Calculated properties

NbSb₃(PO₄)₆ in R3, rhombohedral by r²SCAN => volume 13.9 Å³/atom
TaH₆C₂O₂Br₃ in P-1, triclinic by r2SCAN+rVV10 shifted to the HSE06 gap => refractive index at long wavelengths 1.93, electronic permittivity 3.71, refractive index at 589 nm 2.00, birefringence at long wavelengths 0.215, birefringence at 589 nm 0.280, Abbe number 14